Formula; Case; Method; Remark; C_Q(¹¹⁵In) [MHz]
non-crystalline InGaZnO4 formed by cooling at 3 kelvin per picosecond; "In atom (bonded to 5 O; 2.78 Å from the defect) at an O vacancy (charge +2; the missing O was bonded to 2 In, 1 Ga and 1 Zn; nearest metals Zn at 2.0 Å, In at 2.4 Å, Ga at 2.6 Å, In at 2.8 Å and Zn at 3.2 Å)"; HSE06 on r2SCAN geometries; "such values missed their lab check, which had only other elements; a learned potential made the glass; the sign means little, as η is near 1"; -268
amorphous In-Ga-Zn oxide (In:Ga:Zn = 4:2:3); "In atom (bonded to 5 O; 3.22 Å from the defect) at interstitial H (charge +1; as a hydroxyl; nearest metals In at 2.6 Å, In at 2.7 Å, Zn at 2.9 Å, In at 3.2 Å and In at 3.3 Å)"; HSE06 on r2SCAN geometries; "such values missed their lab check, which had only other elements; a learned potential made the glass"; 292